gallium phosphide, Si at an interstitial site (Si<sub>i</sub>) by HSE06 (remark: the guest may have taken a host atom's site; this charge state isn't settled) → distance between Si and its nearest neighbor P in the +3 charge state 2.26 Å
indium phosphide, Si at an interstitial site (Si<sub>i</sub>) by r2SCAN+rVV10 (remark: the guest may have taken a host atom's site) → distance between Si and its nearest neighbor P in the 0 charge state 2.27 Å